loss of one Cl atom from adsorbed BCl3 to the Mo(110) surface, leaving BCl2* and Cl* by optB88-vdW//rev-vdW-DF2 (remark: not checked against measurements) → reaction energy (each species adsorbed separately) -0.96 eV
the reaction CH3C(C)CHC(C)CH3* → CH3C(C)CHCCH3* + C* on Ru(0001) by rev-vdW-DF2 (remark: not checked against measurements) → reaction energy (each species adsorbed separately) 0.48 eV